Computed values

1. amorphous indium gallium oxide with an atomic In:Ga ratio of 1:2, Ga atom (bonded to 4 O; 3.68 Å from the defect) at an O vacancy (charge +2; the missing O was bonded to 2 In and 1 Ga; nearest metals Ga at 2.1 Å, In at 2.2 Å, In at 2.4 Å, Ga at 2.9 Å and Ga at 3.4 Å): LAK on r2SCAN geometries (remark: such values missed their lab check; a learned potential made the glass) C_Q (e²qQ/h) of ⁷¹Ga 11.9 MHz
2. amorphous gallium zinc oxide with an atomic Ga:Zn ratio of 2:1, Ga atom (with a share of the trapped electrons; neighbours O at 1.90, 1.92 and 1.93 Å; nearest metal Ga at 2.42 Å; 1.61 Å from the defect) at an O vacancy with one H 3.6 Å away (charge -1; as H on metal; the missing O was bonded to 2 Ga and 1 Zn; the metals nearest to the vacant site are Ga at 1.5 Å, Ga at 1.6 Å, Zn at 2.1 Å, Ga at 3.2 Å and Ga at 3.2 Å): r2SCAN meta-GGA (remark: such values missed their lab check; a learned potential made the glass; metals trap two of the electrons; includes a lasting rearrangement of the glass) C_Q (e²qQ/h) of ⁷¹Ga -23.9 MHz, EFG asymmetry parameter η 0.52